{"compound": "GaInZnO4", "space_group": "R3m", "system": "W_Ga, ordered host, 1×10²⁰ defects per cm³ in charge state +3, excluding free-carrier scattering", "method": "PBEsol (partly with r2SCAN force constants) + T-matrix and Boltzmann transport", "remark": "the same calculation in r2SCAN missed its lab check on dopants that give free carriers; the defect's scattering is probably a little low; the real, disordered material conducts heat much less well", "average inverse relaxation time for phonon-defect scattering at 0.5 THz [ns⁻¹]": 0.054, "average inverse relaxation time for phonon-defect scattering at 1 THz [ns⁻¹]": 0.94, "average inverse relaxation time for phonon-defect scattering at 1.5 THz [ns⁻¹]": 6.2, "average inverse relaxation time for phonon-defect scattering at 2 THz [ns⁻¹]": 44, "average inverse relaxation time for phonon-defect scattering at 3 THz [ns⁻¹]": 87, "average inverse relaxation time for phonon-defect scattering at 4 THz [ns⁻¹]": 86}
{"compound": "Nb", "space_group": "Im-3m", "system": "Ru on Nb's site", "method": "RPBE + defect scattering theory", "residual resistivity increase per at.% of defects, dilute limit [μΩ cm per at.%]": 1.50}
{"compound": "interstitial O2 in an amorphous In–Ga–Zn oxide with atomic ratio In:Ga:Zn = 1:4:1", "system": "at a site next to a void, relaxing in charge state 0 to triplet O2 with one O not bonded to any metal and the other bonded to In at 2.62 Å, Fermi level at the CBM, relative to O2 gas", "method": "HISS", "remark": "a learned potential made the glass; not checked against measurements, and a related check on crystals missed; without dispersion; one site in one model; includes a lasting rearrangement of the glass", "formation energy in charge state 0 [eV]": 1.82}
{"compound": "gaseous IrBr4", "system": "name: iridium tetrabromide", "method": "ωB97M-V without VV10//ωB97X-D3(BJ)", "remark": "not checked against measurements; a ground state's spin is unsure", "rotationally averaged electronic polarisability in the static limit [Å³]": 20.9}